Q: What does r²SCAN give for YScNb2O8 (I-4)?
A: The onset of strong absorption (10 per μm) is 4.477 eV, the reflectance at 589 nm is 15.85 %, the refractive index at 589 nm is 2.323, the extinction coefficient at 589 nm is 0.000, the refractive index at 193 nm is 2.682 and the extinction coefficient at 193 nm is 1.098.

Q: What does r²SCAN give for a Cl atom occupying an O lattice site (next to 2 Si) in V2Si2O7 (Fd-3m) (1/28 substitution)?
A: The lattice constant a is 9.244 Å, the mean distance from the doped site to its 2 nearest neighbours is 2.196 Å and the change in volume per atom is 4.189 %.

Task: estimate the r²SCAN result for the (100) surface of SrNbNO2 (I4cm) (11.1 Å film).
Answer: surface energy 1.26 J/m²

Task: estimate the r²SCAN result for a Ga atom occupying a Mo lattice site in scheelite-type CaMoO4 (I41/a) (1/4 substitution).
Answer: net spin moment of the cell 3 μB and largest spin moment on one atom 0.582 μB

Task: estimate the PET-MAD-S 1.6 (machine-learned potential) result for an In atom occupying a Pd lattice site (4-fold site) in Y2Pd3AgAl4 (C222) (1/9 substitution).
Answer: substitution energy 0.72 eV

Task: estimate the r²SCAN result for Cs4Pd2TeSe3 (Pm).
Answer: elastic Debye temperature 141.8 K

Q: What does LDA give for the neutral Sc self-interstitial in ScNbPt2Sn2 (Pmn21) (pure-element reservoirs, 24-atom supercell) (remark: doubtful: it includes the strain energy of another functional's geometry)?
A: The formation energy is -0.47 eV.

Q: What does r²SCAN give for MgAl2Te4 (Ama2)?
A: The volume is 32.9 Å³ per atom.

Task: estimate the vdW-DF3-opt1 result for the (100) surface plane of La3Si2C2 (I4/mmm) (d_slab = 5.7 Å).
Answer: surface energy 1.48 J/m²

Task: estimate the HSE result for the (001) surface of pyrite-type GeN2 (Pa-3) (7.0 Å film).
Answer: calculated smallest direct gap 2.847 eV

Q: What does GGA-PBEsol give for Ca6SiGeN6 (R3)?
A: The calculated band gap is 0.59 eV.

Task: estimate the r²SCAN result for an In atom occupying an Al lattice site (5-fold site) in La2CuGa4Al3 (C222) (1/9 substitution).
Answer: substitution energy 0.33 eV

Task: estimate the r²SCAN+D3(BJ) result for Hf2TiSnS8 (P3m1).
Answer: lattice constant a 3.591 Å and lattice constant c 23.38 Å

Task: estimate the GGA-PBEsol result for neutral H in an interstitial position in Ba2ScTiO6 (Fm-3m) (pure-element reservoirs, 30-atom supercell) (remark: doubtful).
Answer: formation energy -1.71 eV

Task: estimate the r²SCAN+D3(BJ) result for ZrTaNbMoS8 (Pmm2).
Answer: volume 19.9 Å³ per atom

Task: estimate the MACE-MPA-0+D3(BJ) (machine-learned potential) result for GaIn2N3 (Cc).
Answer: formation energy -0.21 eV per atom

Task: estimate the r²SCAN result for ordered Ta0.5Nb0.5Pd2 (Cmmm).
Answer: density 12.22 g/cm³, mean distance to the nearest neighbour 2.742 Å, mean distance from Ta to its 10 nearest neighbours 2.762 Å and mean distance from Nb to its 10 nearest neighbours 2.763 Å

Task: estimate the SOGGA result for a Zn atom occupying a Cd lattice site in Sr2CdO3 (Imm2) (1/5 substitution) (remark: doubtful: it includes the strain energy of another functional's geometry).
Answer: substitution energy -0.24 eV

Task: estimate the r²SCAN result for Sc2TiO5 (Cmcm).
Answer: hole mass (harmonic mean over directions) 1.423 m_e

Task: estimate the optB86b-vdW result for Pd substituting for Al in AgAlO2 (P63/mmc) (1 in 8) (remark: doubtful).
Answer: net spin moment of the cell 0.067 μB and largest spin moment on one atom 0.038 μB

Q: What does r²SCAN+SOC give for a neutral Cu vacancy in Ru2NiCu (P4/mmm) (36-atom cell, from the pure elements)?
A: The formation energy is 1.45 eV.

Task: estimate the r²SCAN+rVV10 result for neutral H in an interstitial position in VF3 (Pm-3m) (supercell of 32 atoms).
Answer: density of states within about 0.4 eV of the Fermi level 0.585 states/eV per atom, spin polarisation near the Fermi level 100 %, net spin moment of the cell 15 μB and largest spin moment on one atom 1.654 μB

Q: What does PET-MAD-S 1.6 (machine-learned potential) give for an As atom occupying a Se lattice site in a sheet of ZrSeTe (1/12 substitution)?
A: The substitution energy is 1.84 eV.

Task: estimate the PET-OMat-S (machine-learned potential) result for Lu4PdAuCu2 (Pm).
Answer: transverse speed of sound in a polycrystal 1.635 km/s and elastic Debye temperature 198.3 K